First-principles data

Task: estimate the the RPA on formation and cohesion (on r2SCAN's orbitals) result for SrCa2Ti2O7 (I4/mmm) (remark: from hcp Ti).
Answer: energy of formation from the elements within the RPA -3.343 eV atom⁻¹

Q: What does r²SCAN give for Mn3Al4 (Immm)?
A: The ΔHf is -0.18 eV atom⁻¹.

Q: What does r²SCAN give for Mn3Pt7 (C2/m)?
A: The ΔHf is -0.55 eV atom⁻¹.

Q: What does r²SCAN give for ordered Hf0.5Ti1.5C (P-3m1)?
A: The calculated E_gap is 0.00 eV.